{"compound": "Ge1 N4 Si2", "space_group": "#11", "system": "(010) facet, 7.4 Å thick film", "method": "PET-MAD-S 1.6 (machine-learned potential)", "surface formation energy [J m-2]": 2.7}